DFT results

Pd7B3 (space group #186), point defect Se(i); r2SCAN; change of the cell's net moment with one Se atom added 0.00 μB